Simulation summary

Q: What does r2SCAN+rVV10 give for Ag2NCl3 in C2/m?
A: The hole mass along the b-axis is 0.73 mₑ, the hole effective mass at 6 degrees from the direction perpendicular to the ab plane is 4.2 mₑ and the hole eff. mass (6° from a) is 22 mₑ.

Q: What does r²SCAN give for Al2Ba2O5 in Imma, #74?
A: The electron effective mass for density of states calculations is 0.49 mₑ, the effective DOS Nc (T = 300 K) is 8.5e+18 cm^-3, the energy separation to the next conduction band is 1.65 eV, the hole effective mass mh* is 2.2 mₑ, the hole DOS mass mdh is 4.3 mₑ and the VB effective density of states at room temperature is 2.3e+20 cm^-3.

Q: What does r2SCAN+rVV10 give for EuPSe3 in P21/c, #14?
A: The shear modulus of elasticity is 18.2 GPa, the Young's modulus of elasticity is 46.7 GPa, the Poisson's ratio σ is 0.28, the mass per unit volume is 5.41 g/cm³, the hydrostatic bulk modulus is 35.5 GPa and the universal anisotropy is 0.63.

Q: What does r2SCAN+rVV10 give for C6H14Cl2N2O2Pt in Pc, #7?
A: The electron effective mass along a direction 18° from [101] is 2.3 mₑ and the conduction-band effective mass along b is 16 mₑ.